DFT results

1. rocksalt GaN, ruthenium incorporated on the gallium sublattice, site fraction 1/16: HSE calculated HOMO-LUMO energy gap ΔEHL 0.734 eV, net μ_spin per cell 1 Bohr magnetons, highest spin magnetic moment among all atomic sites 0.818 Bohr magnetons
2. In6NPAs4 (C2, monoclinic): r²SCAN calculated HOMO-LUMO energy gap ΔEHL 0.021 eV
3. AgInSe2 (R-3m, rhombohedral): r²SCAN calculated HOMO-LUMO energy gap ΔEHL 0.000 eV
4. HgPo (P3121, trigonal), copper incorporated on the mercury sublattice, site fraction 1/12: optPBE-vdW calculated HOMO-LUMO energy gap ΔEHL 0.000 eV
5. Cd4Zn4Se7Te (P3m1), neutral Se vacancy (site 6 of 7), 48-atom cell: LDA calculated HOMO-LUMO energy gap ΔEHL 0.020 eV
6. CuCo2As2O8 (P-1, triclinic), phosphorus incorporated on the arsenic sublattice, site fraction 1/8: HSE calculated HOMO-LUMO energy gap ΔEHL 2.826 eV, net μ_spin per cell 28 Bohr magnetons, highest spin magnetic moment among all atomic sites 2.676 Bohr magnetons
7. atokite (Pd3Sn), yttrium incorporated on the tin sublattice, site fraction 1/8: HSE calculated HOMO-LUMO energy gap ΔEHL 0.000 eV
8. NaO2Br (P21/c, monoclinic), neutral bromine monovacancy, 32-atom supercell: r²SCAN calculated HOMO-LUMO energy gap ΔEHL 0.000 eV